Computed values

compound	space group	case	functional	remark	result
ZrSi2	Cmcm	Co on Si's site, the lowest of the inequivalent sites, rich limits set by the pure elements or spontaneous vacancies, ignoring other compounds	PBEsol on r²SCAN geometries	not checked against measurements	solution energy (Zr-rich, Co from bulk Co) -0.37 eV; solution energy (Si-rich, Co from bulk Co) 0.77 eV
complex of hydrogen with silicon-site phosphorus close to where Si3N4 meets (001)-oriented Si	-	depth in Si = 9.3 Å, relative to interface 1	HISS	one site in one model; the passivant doesn't stay bonded at the defect; not checked against measurements	binding energy (positive if bound) relative to a free H atom (Fermi level at the VBM of Si) 1.17 eV
rutile SnO2	P42/mnm	Os on Sn's site, charge +3, spin 1/2, about D2h symmetry, nucleus: O with 1 Os at 1.89 Å and 2 Sn at 2.18 to 2.23 Å, 1.89 Å from the atom with the most spin, mean of 4 alike	PBEsol on HSE06 geometries	-	isotropic ¹⁷O hyperfine coupling a -5.52 MHz; axial ¹⁷O hyperfine coupling b (A∥ = a + 2b) -8.38 MHz; quadrupole coupling eQVzz/h of ¹⁷O -2.49 MHz; net spin on the atom (in its Voronoi cell) 0.059 electrons
fluorine interstitial (F_i) in a-In-Ga-Zn-O with In:Ga:Zn = 1:3:6	-	averaged over sites	HSE06 + transition-state theory with r²SCAN prefactors	a learned potential made the glass; not checked against measurements; a lower hop is often missed; one hop doesn't show how mobile it is; leaves out hops that are too fast for the theory, which lowers the mean	log10 of the lowest-barrier hop's rate per second (charge -1, F moves to another place, at 100 °C) 1.3; log10 of the lowest-barrier hop's rate per second (charge -1, F moves to another place, at 250 °C) 4.7; log10 of the lowest-barrier hop's rate per second (charge -1, F moves to another place, at 400 °C) 6.5
V_Ga near the interface of HfO2 with the (110) face of GaAs	-	in GaAs, 3.3 Å off interface 2, lower face (110) of GaAs against HfO2, bonded to 4 As	DFT-r2SCAN	one site in one model; the defect moves or rebonds away from this site; the same calculation in HSE06 missed its lab check	transition level above valence band of GaAs (+1/-2) 0.16 eV
hydroxylated monoclinic HfO2(-111), with 2.3 terminal OH and 2.3 bridging OH per nm²	-	band of the O-H stretch of OH bonded to Hf (one mode per cell) at the reacting site after the step O-H* + O-Hf(OH)3* → (O)2Hf(OH)2* + H2O (earlier: HfCl4 binds at O-H and loses Cl as HCl, then H2O replaces the grafted group's Cl with OH, releasing HCl (three times)), 1.3 nm² cell	r²SCAN+rVV10	the product may have lower forms	mean length of the stretching bonds 0.954 Å; Cartesian force constant between the bond's two atoms (along the bond) 53.2 eV/Å²
CH3C(O)2CHC(CH2)O adsorbate on Rh(100)	-	-	optB88-vdW//rev-vdW-DF2	the same calculation in rev-vdW-DF2 missed its lab check	formation energy (against CH4(g), H2O(g) and H2(g)) 4.35 eV
Al3Sc	Pm-3m	Cd migration by the vacancy mechanism, on Al's site, paired with a vacancy of Al	DFT-r2SCAN	-	Bader charge of Cd (in the lowest state) -0.89 e; magnetic moment of Cd (in the lowest state) 0 μB; relaxation volume (in the lowest state) 4.6 Å³; shortest Cd-Al distance (in the lowest state) 2.85 Å; shortest Cd-Sc distance (in the lowest state) 2.92 Å
the reaction Si3H8* → SiH3SiHSiH3* + H* on Si-terminated C54-TiSi2(111) precovered with 3.7 N(CH3)2 per nm²	-	1.36 nm² cell	r²SCAN+rVV10//rev-vdW-DF2	the same calculation in rev-vdW-DF2 missed its lab check on clean surfaces' barriers; an adsorbed state may be short-lived; it may split as it lands; the layer rearranges into a higher form than its reference, and a lower one may exist	activation barrier from the adsorbed reactant 0.54 eV
Ni2Al3	P-3m1	I migration by the interstitial mechanism, at rest I takes a site of Al and pushes that atom out, in the slowest direction, within the (001) plane	RPBE + harmonic transition-state theory on rescaled r²SCAN geometries and vibrations	not checked against measurements; the lowest interstitial has a host atom off its site, which may take a high barrier to reach; in the undisturbed crystal it would dissolve less, bind to vacancies much more strongly and perhaps move faster; one saddle of the network is mostly a move of host atoms, with an assumed prefactor; most of the impurity would be trapped at vacancies, so a measured diffusivity would be lower; reaching this path from the most stable site may cost more	log10 of the diffusivity in m²/s (100 °C) -22.9; log10 of the diffusivity in m²/s (400 °C) -16.0; log10 of the diffusivity in m²/s (800 °C) -12.8; activation energy of diffusion (Arrhenius slope at 400 °C) 1.14 eV; log10 of the diffusion prefactor D0 in m²/s (400 °C) -7.4
transition state for gas-phase oxidative addition of SiH2Cl2 to Mo(CH2CHCHCH2)2 to give Mo(CH2CHCHCH2)2(SiH2Cl)Cl	-	singlet channel, step 2 out of 2	ωB97X-D3(BJ)	-	magnitude of the imaginary frequency 126 cm-1; Mo-Cl distance (additional bond between the two reactants) 3.12 Å; Mo-Cl Mayer bond order (additional bond between the two reactants) 0.26; total Hirshfeld charge on the first reactant's atoms 0.35 e
reaction cyclo[C(CF3)CHC(CF3)OSiO]* → SiOC(CF3)(CHC(CF3)(O))* on Ir(111)	-	-	harmonic transition-state theory on rev-vdW-DF2	this method missed its lab check on barriers	log10 of the forward rate constant in s⁻¹ (200 °C) 7.3; log10 of the forward rate constant in s⁻¹ (300 °C) 8.2; log10 of the forward rate constant in s⁻¹ (400 °C) 8.8; log10 of the backward rate constant in s⁻¹ (300 °C) 10.4
wurtzite AlN	P63mc	Si on Al's site next to Ti on Al's site, in its lowest form at each charge	DD-r²SCAN	not checked against measurements	relaxation volume (charge -1, Fermi level at the valence band top) 5.7 Å³; relaxation volume (charge -1, Fermi level at the conduction band bottom) -1.3 Å³; slope of the formation energy with tensile biaxial strain in the (001) plane (charge -1, Fermi level at the valence band top) -287 meV/%; slope of the formation energy with tensile strain under uniaxial stress along [100] (charge -1, Fermi level at the valence band top, minimum over orientations) -117 meV/%; slope of the formation energy with tensile strain under uniaxial stress along [100] (charge -1, Fermi level at the valence band top, maximum over orientations) -84 meV/%
clean GaN(10-10) slab	-	Xe atom (bonded to 2 F) of intact adsorbed XeF2, 1.01 nm⁻² coverage	PBEsol ΔSCF on r²SCAN+rVV10 geometries	not checked against measurements; at best metastable, as a reacted form is lower; less sure, as electrons probably drifted into a level that the hole pulls down	core-level Xe 3d5/2 binding-energy shift (relative to Xe bonded to 2 F in gaseous XeF2) -3.96 eV
V_O defect in amorphous In-Ga-Zn oxide, In/Ga/Zn = 10/1/1	-	electron chemical potential at the CBM, ½O2 as the reservoir	DFT-r2SCAN	a learned potential made the glass; not checked against measurements	standard deviation over samples of the lowest formation energy plus long-range migration barrier (charge +2) 0.24 eV
aqueous AlF2(H2O)-NHAl(OH)2(H2O) + HF2⁻ reaction (Al–N cleavage, AlN cluster model)	-	3 extra explicit H2O, [etchant] = 1 M, incoming ligand coordinates to the metal first	LC-ωPBE-D3(BJ)/SMD//B3LYP-D4	this method missed its lab check; the metal has fewer neighbors than in many solids, so may react far more easily than its film; the metal may hold too few waters; ωB97M-V's barriers on metals are below measured ones; forms with a further bridge, which can be much lower, were left out	Gibbs energy barrier at 25 °C (largest rise from the reactants or any minimum reached first) 37.6 kJ/mol; log10 of the Eyring rate per bond in s⁻¹ (25 °C, 1 mol/L of etchant) 6.2
La_Al in the Ru(0001)/a-Al2O3/Ru(0001) stack	-	in amorphous Al2O3, 4.1 Å from the outermost electrode layer at interface 1, site with 5 O nearest neighbours, areal density 10.5×10¹³ cm⁻²	DFT-r2SCAN	one site in one model; the defect moves or rebonds away from this site; not checked against measurements	formation energy at the electrode's Fermi level (against double hcp La and fcc Al) -1.24 eV
α-cristobalite SiO2(101) at a hydroxyl coverage of 4.9 nm⁻² (one OH per silanol Si)	-	reaction OH* + EtOH → OEt* + H2O (surface group's replacement), simulation cell of area 1.63 nm²	transition-state theory on RPBE//r²SCAN+rVV10	not checked against measurements	log10 of the rate constant of crossing the barrier in s⁻¹ (from the adsorbed state, 300 °C) -3.3; log10 of the rate constant of crossing the barrier in s⁻¹ (from the adsorbed state, 400 °C) -1.0
adsorbate-free Mo(110)	-	surface Mo atom (bonded to 10 Mo, and to O and S of the adsorbate; 0.1 Å above the adsorbate-free surface's top heavy atom; one of 2 alike) beside reacted SO2 (split into 2 × O (on Mo) and S (on Mo)), 0.89 nm⁻² coverage	r²SCAN ΔSCF on r²SCAN+rVV10 geometries	other products may be lower	core-level Mo 3d5/2 binding energy (from the Fermi level, calibrated to one measured line) 228.02 eV; core-level Mo 3d5/2 binding-energy shift (relative to the substrate's own line) 0.13 eV; initial-state part of the Mo 3d5/2 shift (relative to the substrate's own line) 0.28 eV; final-state (screening) part of the Mo 3d5/2 shift (relative to the substrate's own line) -0.15 eV
gas-phase dissociation CoCp(chd)⁻ → Co(chd)⁻ + Cp	-	chd: 1,3-cyclohexadiene	ωB97M-V//ωB97X-D3(BJ)	not checked against measurements; the double hybrid and the other functionals disagree; spin-contaminated; a ground state's spin is unsure	dissociation energy at 0 K 3.81 eV
InGaZnO4 in a low-density amorphous state at 5.24 g/cm³	-	O vacancy holding one H (charge 0; as H on metal; the missing O was bonded to 2 In, 1 Ga and 1 Zn; nearest metals Zn at 1.7 Å, Ga at 1.9 Å, In at 2.3 Å, In at 2.6 Å and In at 3.9 Å)	DFT-HSE06	not checked against measurements; a learned potential made the glass	energy relative to the mean of the two neighbouring charge states (positive if this form is never stable) 1.09 eV
non-crystalline Ga2O3	-	Ga atom (bonded to 5 O; 2.76 Å from the defect) at interstitial H (charge -1; as a hydroxyl; nearest metals Ga at 2.4 Å, Ga at 2.5 Å, Ga at 2.8 Å, Ga at 3.0 Å and Ga at 3.0 Å)	HSE06 on r²SCAN geometries	such values missed their lab check; a learned potential made the glass; metals trap two of the electrons; includes a lasting rearrangement of the glass	quadrupole coupling C_Q of ⁷¹Ga -7.0 MHz
amorphous indium-zinc oxide (1:2 In:Zn)	-	In atom (bonded to 4 O; to 5 O without the defect; 2.75 Å from the defect) at an O vacancy holding two H (charge 0; as two H on metals; the missing O was bonded to 2 In and 2 Zn; nearest metals Zn at 1.9 Å, In at 2.4 Å, Zn at 2.6 Å, In at 2.8 Å and Zn at 3.0 Å)	HSE06 on r²SCAN geometries	such values missed their lab check, which had only other elements; a learned potential made the glass	quadrupole coupling C_Q of ¹¹⁵In -117 MHz
RuAl	Pm-3m, #221	Y substituting for Al, rich limits from the elemental reference phases or the onset of spontaneous vacancy formation, neglecting secondary compound phases	optB86b-vdW on r²SCAN geometries	not checked against measurements	solution energy (Ru-rich, Y from bulk Y) 0.44 eV; solution energy (Al-rich, Y from bulk Y) 1.70 eV